Calculated properties

compound, symmetry, system, functional, result
ordered ScSbS₁.₅Se₁.₅, R3m, -, r²SCAN+D3(BJ), lattice constant a 3.868 Å; lattice constant c 55.66 Å
MoPt2-type Pt₂W, -, "substitutional Y on the Pt site, 1/18 substitution", r²SCAN, lattice constant a 2.770 Å; lattice constant b 3.999 Å; lattice constant c 8.411 Å; mean distance from the doped site to its 12 nearest neighbours 2.849 Å; change in volume per atom 2.403 %
LaAuBi, P63/mmc, "Ag substituting for Au, 1 in 12", r²SCAN, lattice constant a 4.789 Å; lattice constant c 17.33 Å; mean distance from the doped site to its 7 nearest neighbours 3.037 Å; change in volume per atom 0.130 %
IrN2, P21/c, "Er substituting for Ir, 1 in 12", GGA-PBEsol, lattice constant a 4.859 Å; lattice constant b 4.911 Å; lattice constant c 4.888 Å; mean distance from the doped site to its 6 nearest neighbours 2.235 Å; change in volume per atom 2.542 %